Simulation summary

Formula	Symmetry	System	Functional	Remark	Result
GaN	-	Pt interstitial (Pt<sub>i</sub>), total magnetic moment 1 μB for q = +1 and 0 μB for q = 0	hybrid DFT (HSE06)	such values missed their lab check	relaxation energy (charge +1, from the geometry of charge 0) 0.57 eV; Huang Rhys factor (charge +1, from the geometry of charge 0) 19; effective phonon energy (charge +1, along the +1/0 configuration coordinate) 24 meV; relaxation energy (charge 0, from the geometry of charge +1) 0.68 eV; Huang Rhys factor (charge 0, from the geometry of charge +1) 20; effective phonon energy (charge 0, along the +1/0 configuration coordinate) 30 meV
monoclinic HfO<sub>2</sub>	P2<sub>1</sub>/c, monoclinic	Ta interstitial (Ta<sub>i</sub>), total magnetic moment 1 μB for q = +2 and 0 μB for q = +1	DD-r2SCAN	such values missed their lab check	relaxation energy (charge +2, from the geometry of charge +1) 0.81 eV; Huang Rhys factor (charge +2, from the geometry of charge +1) 23; effective phonon energy (charge +2, along the +2/+1 configuration coordinate) 26 meV; relaxation energy (charge +1, from the geometry of charge +2) 0.75 eV; Huang Rhys factor (charge +1, from the geometry of charge +2) 22; effective phonon energy (charge +1, along the +2/+1 configuration coordinate) 25 meV
β-N<sub>4</sub>Si<sub>3</sub>	-	H interstitial (H<sub>i</sub>), M<sub>tot</sub> = 0 μ_B at q = +1, M<sub>tot</sub> = 1 μ_B at q = 0, metastable state at q = +1	DFT (r2SCAN)	a lower electronic state was found; one charge is never the lowest (negative U); from an extrapolated curve; such values missed their lab check	relaxation energy (charge 0, from the geometry of charge +1) 2.53 eV
monoclinic O<sub>2</sub>Zr	P2<sub>1</sub>/c, monoclinic	Te on the O site (Te<sub>O</sub>), O site, CN = 3 (Zr), d<sub>avg</sub> = 2.09 Å, M = 0 μB (q = +8), 1 μB (q = +7)	hybrid DFT (HSE06)	it has rearranged away from the named sites; one charge is never the lowest (negative U); an unsure charge correction; such values missed their lab check	relaxation energy (charge +8, from the geometry of charge +7) 2.14 eV; relaxation energy (charge +7, from the geometry of charge +8) 2.16 eV
beta-Ga<sub>2</sub>O<sub>3</sub>	C2/m, monoclinic	Te on the O site (Te<sub>O</sub>), O site, CN = 3 (Ga), d<sub>avg</sub> = 1.91 Å, M = 1 μB (q = +1), 0 μB (q = 0)	HISS	one charge is never the lowest (negative U); such values missed their lab check	relaxation energy (charge +1, from the geometry of charge 0) 1.04 eV; Huang Rhys factor (charge +1, from the geometry of charge 0) 38; effective phonon energy (charge +1, along the +1/0 configuration coordinate) 22 meV; relaxation energy (charge 0, from the geometry of charge +1) 1.12 eV; Huang Rhys factor (charge 0, from the geometry of charge +1) 39; effective phonon energy (charge 0, along the +1/0 configuration coordinate) 23 meV
4H-CSi	P6<sub>3</sub>mc, hexagonal	Ni on the Si site (Ni<sub>Si</sub>), hexagonal Si site, spin moment 3 μB in charge state -1 and 2 μB in charge state -2	DFT (r2SCAN)	such values missed their lab check	relaxation energy (charge -1, from the geometry of charge -2) 0.25 eV; Huang Rhys factor (charge -1, from the geometry of charge -2) 3.7; effective phonon energy (charge -1, along the -1/-2 configuration coordinate) 56 meV; relaxation energy (charge -2, from the geometry of charge -1) 0.25 eV; Huang Rhys factor (charge -2, from the geometry of charge -1) 3.7; effective phonon energy (charge -2, along the -1/-2 configuration coordinate) 56 meV
BN	F-43m, cubic	O on the N site (O<sub>N</sub>), total magnetic moment 0 μB for q = +1 and 1 μB for q = 0	DD-r2SCAN	one charge is never the lowest (negative U); from an extrapolated curve; such values missed their lab check	relaxation energy (charge 0, from the geometry of charge +1) 1.01 eV; Huang Rhys factor (charge 0, from the geometry of charge +1) 14
InGaZnO4	P2/m	Tc on Ga's site, with its cations ordered, net spin 1 μB at charge +3 and 2 μB at charge +2	DFT (r2SCAN)	one charge would lose its carrier to a band; from an extrapolated curve; such values missed their lab check	relaxation energy (charge +3, from the geometry of charge +2) 0.69 eV; Huang Rhys factor (charge +3, from the geometry of charge +2) 17
alpha-Al<sub>2</sub>O<sub>3</sub>	-	Co interstitial (Co<sub>i</sub>), total magnetic moment 1 μB for q = 0 and 0 μB for q = -1	DFT (r2SCAN)	one charge is never the lowest (negative U); a lower electronic state was found; such values missed their lab check	relaxation energy (charge 0, from the geometry of charge -1) 1.80 eV; Huang Rhys factor (charge 0, from the geometry of charge -1) 50; effective phonon energy (charge 0, along the 0/-1 configuration coordinate) 30 meV; relaxation energy (charge -1, from the geometry of charge 0) 1.98 eV; Huang Rhys factor (charge -1, from the geometry of charge 0) 51; effective phonon energy (charge -1, along the 0/-1 configuration coordinate) 33 meV
HfO<sub>4</sub>Zr	Pc, monoclinic	Mn on the Hf site (Mn<sub>Hf</sub>), total magnetic moment 3 μB for q = 0 and 4 μB for q = -1	DFT (r2SCAN)	such values missed their lab check	relaxation energy (charge 0, from the geometry of charge -1) 1.20 eV; Huang Rhys factor (charge 0, from the geometry of charge -1) 27; effective phonon energy (charge 0, along the 0/-1 configuration coordinate) 38 meV; relaxation energy (charge -1, from the geometry of charge 0) 1.42 eV; Huang Rhys factor (charge -1, from the geometry of charge 0) 39; effective phonon energy (charge -1, along the 0/-1 configuration coordinate) 32 meV
alpha-quartz O<sub>2</sub>Si	-	Os on the Si site (Os<sub>Si</sub>), total magnetic moment 2 μB for q = -2 and 3 μB for q = -3	DFT (r2SCAN)	a lower electronic state was found; an unsure charge correction; such values missed their lab check	relaxation energy (charge -2, from the geometry of charge -3) 1.36 eV; Huang Rhys factor (charge -2, from the geometry of charge -3) 45; effective phonon energy (charge -2, along the -2/-3 configuration coordinate) 24 meV; relaxation energy (charge -3, from the geometry of charge -2) 1.48 eV; Huang Rhys factor (charge -3, from the geometry of charge -2) 50; effective phonon energy (charge -3, along the -2/-3 configuration coordinate) 24 meV
AsGa	-	Ti on the Ga site (Ti<sub>Ga</sub>), total magnetic moment 0 μB for q = +1 and 1 μB for q = 0	DFT (r2SCAN)	such values missed their lab check	relaxation energy (charge +1, from the geometry of charge 0) 0.10 eV; Huang Rhys factor (charge +1, from the geometry of charge 0) 4.6; effective phonon energy (charge +1, along the +1/0 configuration coordinate) 20 meV; relaxation energy (charge 0, from the geometry of charge +1) 0.10 eV; Huang Rhys factor (charge 0, from the geometry of charge +1) 4.5; effective phonon energy (charge 0, along the +1/0 configuration coordinate) 21 meV
AlN	-	Ge on the N site (Ge<sub>N</sub>), total magnetic moment 1 μB for q = 0 and 0 μB for q = -1	DD-r2SCAN	such values missed their lab check	relaxation energy (charge 0, from the geometry of charge -1) 0.73 eV; Huang Rhys factor (charge 0, from the geometry of charge -1) 14; effective phonon energy (charge 0, along the 0/-1 configuration coordinate) 42 meV; relaxation energy (charge -1, from the geometry of charge 0) 0.74 eV; Huang Rhys factor (charge -1, from the geometry of charge 0) 14; effective phonon energy (charge -1, along the 0/-1 configuration coordinate) 43 meV
A-La<sub>2</sub>O<sub>3</sub>	-	Zn on the La site (Zn<sub>La</sub>), total magnetic moment 1 μB for q = 0 and 0 μB for q = -1	hybrid DFT (HSE06)	the same atoms are lower as another defect; from an extrapolated curve; such values missed their lab check	relaxation energy (charge 0, from the geometry of charge -1) 0.97 eV; Huang Rhys factor (charge 0, from the geometry of charge -1) 36
OZn	-	N interstitial (N<sub>i</sub>), total magnetic moment 0 μB for q = +3 and 1 μB for q = +2	hybrid DFT (HSE06)	the same atoms are lower as another defect; one charge is never the lowest (negative U); such values missed their lab check	relaxation energy (charge +3, from the geometry of charge +2) 1.43 eV; Huang Rhys factor (charge +3, from the geometry of charge +2) 54; effective phonon energy (charge +3, along the +3/+2 configuration coordinate) 24 meV; relaxation energy (charge +2, from the geometry of charge +3) 1.51 eV; Huang Rhys factor (charge +2, from the geometry of charge +3) 57; effective phonon energy (charge +2, along the +3/+2 configuration coordinate) 24 meV
Si	-	Te-vacancy complex (V<sub>Si</sub>–Te<sub>Si</sub>), total magnetic moment 1 μB for q = -1 and 0 μB for q = -2	DD-r2SCAN	it has rearranged away from the named sites; such values missed their lab check	relaxation energy (charge -1, from the geometry of charge -2) 0.27 eV; relaxation energy (charge -2, from the geometry of charge -1) 0.31 eV
zinc-blende SiGe	F-43m	Cd on Si's site, an ordered alloy, net spin 2 μB at charge 0 and 1 μB at charge -1	DFT (r2SCAN)	the spin is unsure; less sure for a partly filled level; such values missed their lab check	relaxation energy (charge 0, from the geometry of charge -1) 0.04 eV; Huang Rhys factor (charge 0, from the geometry of charge -1) 2.0; effective phonon energy (charge 0, along the 0/-1 configuration coordinate) 19 meV; relaxation energy (charge -1, from the geometry of charge 0) 0.04 eV; Huang Rhys factor (charge -1, from the geometry of charge 0) 2.0; effective phonon energy (charge -1, along the 0/-1 configuration coordinate) 20 meV
C	Fd-3m	Be on C's site, net spin 3 μB at charge +1 and 2 μB at charge 0	DD-r2SCAN	the spin is unsure; such values missed their lab check	relaxation energy (charge +1, from the geometry of charge 0) 0.24 eV; Huang Rhys factor (charge +1, from the geometry of charge 0) 2.3; effective phonon energy (charge +1, along the +1/0 configuration coordinate) 103 meV; relaxation energy (charge 0, from the geometry of charge +1) 0.31 eV; Huang Rhys factor (charge 0, from the geometry of charge +1) 2.4; effective phonon energy (charge 0, along the +1/0 configuration coordinate) 127 meV
bixbyite In<sub>2</sub>O<sub>3</sub>	-	Bi on the In site (Bi<sub>In</sub>), at the In site with 6 O neighbors (average distance 2.19 Å), spin moment 0 μB in the +2 charge state and 1 μB in the +1 charge state, with the +2 charge state in a metastable structure	DD-r2SCAN	such values missed their lab check	relaxation energy (charge +2, from the geometry of charge +1) 1.05 eV; Huang Rhys factor (charge +2, from the geometry of charge +1) 19; effective phonon energy (charge +2, along the +2/+1 configuration coordinate) 54 meV; effective phonon energy (charge +1, along the +2/+1 configuration coordinate) 50 meV
diamond-cubic Ge	Fd-3m	Sb on Ge's site next to a vacancy of Ge, net spin 1 μB at charge 0 and 2 μB at charge -1	hybrid DFT (HSE06)	the spin is unsure; depends on the cell's size; such values missed their lab check	relaxation energy (charge 0, from the geometry of charge -1) 0.03 eV; Huang Rhys factor (charge 0, from the geometry of charge -1) 5.0; effective phonon energy (charge 0, along the 0/-1 configuration coordinate) 6 meV; relaxation energy (charge -1, from the geometry of charge 0) 0.08 eV; Huang Rhys factor (charge -1, from the geometry of charge 0) 10; effective phonon energy (charge -1, along the 0/-1 configuration coordinate) 8 meV